LDA predicts that B2PN [Cm] has a formation energy of -0.5 eV per atom. PBE predicts that the (110) face of TiZr2N3 [I4/mmm] (4.5-Å-thick slab) has a density of states within about 0.2 eV of the Fermi level of 0.513 states/eV per atom. PBEsol gives a substitutional oxygen impurity at the phosphorus site (next to 1 Si and 3 Zn) in ZnSiP2 [R3m] (site fraction 1/14) a substitution energy of -2.8 eV. r2SCAN predicts that a neutral bromine-site vacancy in Li6O2ClBr [P4/mmm] (supercell size: 40 atoms) has a net spin moment of the cell of 1 μB and a largest spin moment on one atom of 0.017 μB. HSE06@PBE gives the (11-20) face of Hg2MgS2Se [P3m1] (8.5-Å-thick slab) a calculated band gap of 2.0 eV. PBE+D3(BJ) gives a freestanding sheet of bismuthinite (Bi2S3) (1-layer) an electron effective mass of 0.31 electron masses. r2SCAN gives the (100) face of Al2NiCo [P21] (13.7-Å-thick slab) a work function of 4.6 eV. PBE predicts that the (001) face of NiLaSi2 [Cmcm] (4.1-Å-thick slab) has a work function of 3.7 eV.